BaSrH2Br4 [Pm, no. 6]
functional: rSCAN
hole conductivity effective mass (directional harmonic mean): 3.211 m_e

AgNCO [P2_1/m, no. 11]
functional: HSE12
hole conductivity effective mass (directional harmonic mean): 1.419 m_e

CuAg3Cd2I8 [C2, no. 5]
functional: hybrid DFT (HSE06)
remark: doubtful: two programs disagree under PBEsol
hole conductivity effective mass (directional harmonic mean): 0.676 m_e

Cu2ScAlSe4 [Fmm2, no. 42]
functional: DFT (r2SCAN)
hole conductivity effective mass (directional harmonic mean): 1.024 m_e

AlPSiS [P3m1], sheet, 1 layer
functional: PBEsol+D3(BJ)
hole conductivity effective mass (directional harmonic mean): 2.316 m_e

Ga2Al2BAs5 [R3m, no. 160]
functional: WC
remark: doubtful: the gap is so narrow that the bands may be inverted
hole conductivity effective mass (directional harmonic mean): 0.106 m_e

InSeO3F [P2_1/m, no. 11]
functional: TM
hole conductivity effective mass (directional harmonic mean): 1.560 m_e

Zr3S2Se4 [R3, no. 146]
functional: SOGGA11
hole conductivity effective mass (directional harmonic mean): 0.317 m_e

YTeBr [Pmmn, no. 59]
functional: mBEEF
remark: doubtful
hole conductivity effective mass (directional harmonic mean): 0.548 m_e

ordered HfS0.5Se1.5 [P2/m, no. 10]
functional: MS-PBEl
hole conductivity effective mass (directional harmonic mean): 0.279 m_e

Al2S2Se [C2/m, no. 12]
functional: rVV10
hole conductivity effective mass (directional harmonic mean): 0.630 m_e
G_Hill: 18.50 GPa
E_Hill: 46.49 GPa
Poisson's ratio (Voigt–Reuss–Hill average): 0.256

CuSO4 [P21/m]
functional: HISS
remark: not the ground state
hole conductivity effective mass (directional harmonic mean): 2.033 m_e
highest spin magnetic moment among all atomic sites: 0.791 μ_B
experimental value: CuSO4 (CuSO4 type, Pnma): ordered moment 0.8 μB (for Cu, neutron diffraction)